Task: estimate the HISS result for AgPd$_2$As in Fm-3m.
Answer: computed band gap 0.0 eV

Task: estimate the HSE06 result for Zn$_4$MgS$_4$Te in R3m (constrained to the CdZn$_4$S$_4$Te lattice).
Answer: computed band gap 1.2 eV

Task: estimate the HSE06 result for Si$_2$N$_2$O in Cmc2$_1$ (under +2.25% shear between [001] and [100]).
Answer: computed band gap 6.6 eV

Q: What does PBEsol+SOC give for SnFe$_6$Si in P4/mmm?
A: The computed band gap is 0.0 eV.